CsHf2(PO4)3 [R-3c] by r2SCAN → modulus of rigidity (G) 58 GPa, elastic modulus 149 GPa
CaPb(BO3)2 [R-3] by r2SCAN → modulus of rigidity (G) 54 GPa, elastic modulus 139 GPa
Ta$_2$Te [P4/nmm] by r2SCAN+rVV10 → modulus of rigidity (G) 29 GPa, elastic modulus 77 GPa
W$_7$Zr$_{24}$CuN$_{48}$ [Cm] by r2SCAN → modulus of rigidity (G) 75 GPa, elastic modulus 200 GPa
Tb$_4$P$_3$S [I4/mmm] by r2SCAN+rVV10 → modulus of rigidity (G) 69 GPa, elastic modulus 167 GPa
Ca12Ag5In [Immm] by r2SCAN → modulus of rigidity (G) 15 GPa, elastic modulus 38 GPa
BaNd2Cr2O7 [I4/mmm] by r2SCAN → modulus of rigidity (G) 101 GPa, elastic modulus 252 GPa
Ni2Ge [Pnma] by LDA → modulus of rigidity (G) 50 GPa, elastic modulus 140 GPa
AlCu$_2$BS$_4$ [I$\bar{4}$] by r2SCAN → modulus of rigidity (G) 50 GPa, elastic modulus 129 GPa
Li$_{12}$Na$_3$CsGe$_4$O$_{16}$ [I4/m] by r2SCAN → modulus of rigidity (G) 37 GPa, elastic modulus 95 GPa
Y$_4$As$_3$S [I4/mmm] by r2SCAN → modulus of rigidity (G) 60 GPa, elastic modulus 146 GPa
Be$_2$MgTe$_3$ [Cc] by r2SCAN+rVV10 → modulus of rigidity (G) 27 GPa, elastic modulus 69 GPa
Ag$_2$Mg$_3$Sr [P6/mmm] by r2SCAN+rVV10 → modulus of rigidity (G) 20 GPa, elastic modulus 53 GPa
Ga$_3$ZnTi$_5$ [P6$_3$/mcm] by r2SCAN → modulus of rigidity (G) 79 GPa, elastic modulus 195 GPa
MoTiN$_2$ [P6$_3$/mmc] by r2SCAN → modulus of rigidity (G) 199 GPa, elastic modulus 497 GPa
AlCu$_4$Sc [Cmmm] by r2SCAN → modulus of rigidity (G) 60 GPa, elastic modulus 155 GPa
V$_7$PtCa$_{12}$O$_{32}$ [P1] by r2SCAN → modulus of rigidity (G) 29 GPa, elastic modulus 78 GPa
Ir$_7$Lu [Fm$\bar{3}$m] by r2SCAN → modulus of rigidity (G) 191 GPa, elastic modulus 475 GPa
Sr7Cu8MgO16 [C2/m] by r2SCAN+U → modulus of rigidity (G) 38 GPa, elastic modulus 103 GPa
CdSr$_2$TeO$_6$ [Fm$\bar{3}$m] by r2SCAN+rVV10 → modulus of rigidity (G) 60 GPa, elastic modulus 157 GPa
Ta$_2$GeC [P6$_3$/mmc] by r2SCAN → modulus of rigidity (G) 114 GPa, elastic modulus 293 GPa
Nb5Si3N [P63/mcm] by r2SCAN → modulus of rigidity (G) 129 GPa, elastic modulus 323 GPa
IrLa$_3$Cl$_3$ [I4$_1$32] by r2SCAN+rVV10 → modulus of rigidity (G) 9 GPa, elastic modulus 25 GPa
PbW17Se36 [P-6m2] by r2SCAN+rVV10 → modulus of rigidity (G) 34 GPa, elastic modulus 82 GPa
Ni$_3$As$_2$O$_8$ [Cmce] by r2SCAN+U+rVV10 → modulus of rigidity (G) 78 GPa, elastic modulus 200 GPa
DyAsTe [Pnma] by r2SCAN → modulus of rigidity (G) 47 GPa, elastic modulus 116 GPa
Hg$_4$BiS$_2$Cl$_5$ [P2$_1$] by r2SCAN+rVV10 → modulus of rigidity (G) 9 GPa, elastic modulus 24 GPa
NaBa3PdO6 [R-3c] by r2SCAN → modulus of rigidity (G) 43 GPa, elastic modulus 112 GPa
SnCuPTe [R3m] by r2SCAN+rVV10 → modulus of rigidity (G) 22 GPa, elastic modulus 60 GPa
PdDyGe [Imm2] by r2SCAN → modulus of rigidity (G) 51 GPa, elastic modulus 132 GPa
V$_6$SnO$_{12}$ [R$\bar{3}$] by r2SCAN → modulus of rigidity (G) 66 GPa, elastic modulus 179 GPa
CuPdBa$_2$ [R3m] by r2SCAN → modulus of rigidity (G) 6 GPa, elastic modulus 17 GPa